First-principles data

formula; symmetry; system; theory; remark; result; experimental value
AuAg3S2; R32; -; DFT-PBEsol; -; theoretical band gap 0.95 eV; -
WP; -; (100) slab, around 8 Å in thickness; WC; -; density of states within about 0.2 eV of the Fermi level 0.535 states/eV per atom; -
CaHBr; P4/nmm; 2D sheet, 1L; PBE+D3(BJ); -; ionization potential 6.86 eV; -
beta1-Cu3Al; Fm-3m; (110) surface, 6.2 Å film; DFT (LDA); -; work function 4.76 eV; -
zinc blende GaSb; F-43m; (110) surface plane, 13.0 Å slab; DFT-r2SCAN; -; ionization potential 4.67 eV; ionisation energy 4.76 eV (single crystal, (110) face, photoelectric threshold)
diamond-cubic Ge; Fd-3m; Ge_i^× defect, 32-atom supercell; DFT-PBEsol; doubtful; density of states within about 0.4 eV of the Fermi level 0.236 states/eV per atom; -
ordered TlGaSe0.5Te1.5; Cmcm; -; DFT-PBE; -; "lattice constant a 12.00 Å; lattice constant b 12.20 Å; lattice constant c 6.834 Å; density 6.703 g/cm³; mean distance to the nearest neighbour 2.790 Å; mean distance from Se to its 2 nearest neighbours 2.477 Å"; -
Cu4Ag2RhCo; P4/nmm; -; DFT-PBEsol; -; theoretical band gap 0.00 eV; -